First-principles data

Compound & Case & Functional & Computed electronic band gap [eV] & observed \\
\hline
(0001)-oriented alpha-gallium(III) oxide surface & slab thickness = 4.5 Å & HSE06@PBE & 4.11 & bulk Ga2O3 (α, corundum, R-3c): band gap 5.1 eV \\